- LuCu$_2$ in No. 74: LAK (remark: not checked against measurements) ρλ along the a axis at constant λ 7.96 ×10⁻¹⁶ Ω m², b-axis ρ₀λ figure of merit in the constant-mean-free-path approximation 13.7 ×10⁻¹⁶ Ω m², resistivity–mean free path product for transport along c, constant-λ approximation 14.9 ×10⁻¹⁶ Ω m², ρλ averaged over directions at constant λ 11.3 ×10⁻¹⁶ Ω m²